r2SCAN gives Tb$_{2}$PtAl$_{6}$Si$_{4}$ [#166] a plasma energy (a) of 4.7 eV and a plasma energy (c) of 2.1 eV.